{"compound": "monoclinic HfO₂, space group P21/c, doped with manganese (3.12% of cation sites) and containing 1.56% compensating oxygen vacancies", "system": "zero stress, one Hf₃₁MnO₆₃ special quasirandom structure (SQS)", "method": "HSE06 on r²SCAN+rVV10 geometries", "remark": "not checked against measurements", "theoretical band gap (counting any defect levels) [eV]": 3.9}
{"compound": "gas-phase reaction Zn(N(CH3)2)(C2H5) → ZnH(N(CH3)2) + C2H4", "method": "transition-state theory on CCSD(T)//PBE0-D3(BJ) with Lindemann falloff", "remark": "the same calculation in ωB97M-V missed its lab check on main-group rates", "log10(k_uni/s⁻¹) at 300 °C, 100 Pa N₂ buffer gas": -6.4}
{"compound": "otherwise H-covered 4H-SiC(0001) with bilayer steps", "system": "reaction SiCl2(g) → SiCl2* (addition to dangling bonds; one Si atom bonds to the bare site) at a bare C atom at a step's edge, a neighbouring C bears H, 2.62 nm² cell", "method": "RPBE//r²SCAN+rVV10", "remark": "not checked against measurements", "E_ads before reaction (negative = bound) [eV]": 0.14, "reaction energy relative to the separated reactants [eV]": -0.72}
{"compound": "isolated Hf atom on substrate-free 1T-SnS₂ single layer with a cross-layer S vacancy pair on nearest-neighbour top and bottom sites", "system": "transition-state structure for through-plane migration across the sheet", "method": "r²SCAN+rVV10", "distance from the sheet's mid-plane [Å]": 1.10, "QTAIM charge of Hf [e]": 1.64, "site-projected moment of Hf (Hirshfeld scheme) [μ_B]": 0.00, "M_tot [μ_B]": 0, "shortest Hf–S interatomic distance [Å]": 2.33, "shortest Hf–Sn interatomic distance [Å]": 2.94}
{"compound": "the reaction Si2H6* → 2 SiH3* on Si-terminated hexagonal MoSi2(10-11)", "method": "RPBE//rev-vdW-DF2", "remark": "not checked against measurements", "reaction energy with each species adsorbed separately [eV]": -0.85}
{"compound": "wurtzite Al0.67Sc0.33N with Ca on 4.17% of the cation sites and Si on 4.17% of the cation sites", "system": "stress-free, one quasi-random Al28Sc16Si2Ca2N48 cell", "method": "DFT (PBEsol)", "piezoelectrically stiffened longitudinal sound velocity along the c axis [km s⁻¹]": 8.39}
{"compound": "GaN", "space_group": "P6₃mc, hexagonal", "system": "(101̄0) IDB*, εxx = εyy = +2% with x and y in the plane, one per 30 Å in a periodic cell", "method": "HSE06 on r²SCAN geometries", "remark": "not checked against measurements; a shift away from the gap comes only from the repetition", "theoretical bandgap narrowing [eV]": -0.025, "valence band maximum relative to that of the perfect crystal [eV]": -0.006, "CBM shift relative to the perfect crystal [eV]": 0.019}
{"compound": "the gas-phase dissociative electron attachment e⁻ + EtOH → OEt⁻ + H", "system": "parent molecule: ethanol", "method": "ωB97M-V//ωB97X-D3(BJ)", "remark": "not checked against measurements", "thermochemical threshold Eth(0 K) [eV]": 2.77}
{"compound": "Ga(OH)₂(H₂O)–AsH₂ + H₃O⁺(aq) (Ga–As acid hydrolysis, GaAs cluster model)", "system": "1 further explicit water, etchant at 1 mol/L, hydrolysis", "method": "ωB97M-V/SMD//B3LYP-D4", "remark": "this method missed its lab check; includes the metal's uptake of water; the metal may hold too few waters; with so few waters the separated reactants lie too high, so the etchant seems too reactive", "ΔGRC relative to isolated reactants (T = 25 °C) [kJ mol⁻¹]": -24.7, "G(TS1) − G(separated reactants) for H transfer at 25 °C [kJ mol⁻¹]": 48.4, "G(intermediate) − G(separated reactants) at 25 °C (bond intact, no new metal-bound group other than water) [kJ mol⁻¹]": 0.2, "ΔGPC relative to isolated reactants (T = 25 °C) [kJ mol⁻¹]": 0.8}
{"compound": "unsupported (001) nanosheet comprising 12 cationic layers of orthorhombic Pca21-ZrO₂", "system": "polar along c, F⁻ addition (positive face) paired with O-to-F exchange (negative face), 1 of each per cell, in-plane area 27 Å²", "method": "one-shot HSE06 on r²SCAN+rVV10 orbitals and geometries", "remark": "this method missed its lab check; the k-mesh can miss a band edge", "ionisation energy I from bulk Ev at the surface with positive bound charge [eV]": 7.48, "ionization energy from the bulk VBM at the negative polar surface [eV]": 8.11}
{"compound": "bare α-Al2O3(0001)", "system": "N atom (bonded to 2 C and Zr) of intact adsorbed Zr(NEtMe)4, coverage 0.73 per nm²", "method": "r²SCAN on r²SCAN+rVV10 geometries", "Bader effective charge of nitrogen in the ground state [e]": -1.25, "Q_Bader of N (final state, incl. core-hole charge) [e]": -1.19, "Bader electrons gained by the adsorbate upon core-hole creation (overestimates the charge transfer)": 0.19}
{"compound": "HfO₂ in the tetragonal P42/nmc phase", "system": "epitaxial constraint: polar phase (001), biaxial strain -3%, orientation chosen by lowest energy for this phase", "method": "r²SCAN+rVV10", "density [g cm⁻³]": 10.834, "effective polar phonon wavenumber [cm⁻¹]": 186}
{"compound": "β-phase Si₃N₄ (0001) surface functionalized with NH₂ at 6.0 groups/nm² and NH at 6.0 groups/nm²", "system": "etch step (*N)2SiF2 + HF(g) + MeOH(g) → (*N)SiF3 + *NH + CH3OH(g) (HF breaking the Si-N back bond, with MeOH as the proton's relay; once the site has reacted with 1 HF; the site also has a dative bond to *NH2), cell area 1.50 nm²", "method": "r²SCAN+rVV10", "shift in the out-of-plane dipole per cell relative to the pre-step surface (positive toward vacuum, after reaction and loss of any volatile product) [e Å]": 0.05}
{"compound": "Ru", "space_group": "P6₃/mmc, hexagonal", "system": "free-standing [21̄1̄0] nanowire (d = 1.51 nm), 36 atoms/cell, 300 K, I ∥ wire axis", "method": "DFT (r2SCAN)", "remark": "not checked against measurements; magnetic here, unlike the bulk, perhaps spuriously; functionals differ widely on its moments; its moments gain little, and may vanish with more k-points; the k-mesh may miscount a channel", "conductance in the ballistic limit (Fermi energy shifted by -0.2 eV) [G₀]": 33.1, "conductance in the ballistic limit (Fermi energy shifted by -0.1 eV) [G₀]": 33.4, "conductance in the ballistic limit (Fermi energy shifted by +0.1 eV) [G₀]": 30.3, "conductance in the ballistic limit (Fermi energy shifted by +0.2 eV) [G₀]": 28.5}
{"compound": "fragmentation of adsorbed CCCCC into CCC and C2 adspecies on Al-terminated RuAl(100)", "method": "rev-vdW-DF2", "carbon–carbon distance in the transition structure (bond being broken) [Å]": 2.32, "magnitude of the imaginary frequency at the transition state in the rigid-slab approximation [cm⁻¹]": 216, "net Bader charge of the adsorbate at the transition state [e]": -4.35, "ZPE(TS) − ZPE(reactant state) [eV]": -0.07}
{"compound": "H/Ge(110) at a coverage of one H on every top-layer Ge atom", "system": "etch step (*Ge)(*GeH)GeF2 + HCl(g) → (*Ge)GeClF2 + *GeH2 (HCl breaking the Ge-Ge chain bond; once the site has reacted with 1 HF), cell area 1.36 nm²", "method": "transition-state theory on RPBE//r²SCAN+rVV10", "remark": "r2SCAN+rVV10 missed its lab check on barriers", "log₁₀ of the barrier-crossing rate (s⁻¹ per free site) from the gas phase at 25 °C and 1 Torr": -23.9, "log₁₀ of the barrier-crossing rate (s⁻¹ per free site) from the gas phase at 250 °C and 1 Torr": -12.5, "log₁₀ of the barrier-crossing rate (s⁻¹ per free site) from the gas phase at 600 °C and 1 Torr": -6.2}